First-principles data

Crystal; System; Method; Remark; Result
Cu_In defect near the interface between amorphous HfO2 and the amorphous In3GaZn2O8 beneath it; 0.6 Å into the amorphous In3GaZn2O8 from interface 2, at a site bonded to 6 O; HISS; "one site in one model; includes a wider rearrangement of the stack; involves a charge at which the stack's own anions bond to each other; a broken-symmetry spin state"; (+2/+1) charge transition level above the a-In3GaZn2O8 VBM 1.51 eV
defect complex of N_O and H near the interface of amorphous Al2O3 on amorphous In3GaZn2O8; 6.9 Å into the amorphous In3GaZn2O8 from interface 1; HISS; "one site in one model; includes a wider rearrangement of the stack; an unsure charge correction; its depth differs with its charge; the same calculation in HSE06 missed its lab check"; "(+6/+5) charge transition level above the a-In3GaZn2O8 VBM 1.98 eV; (+5/0) charge transition level above the a-In3GaZn2O8 VBM 2.14 eV"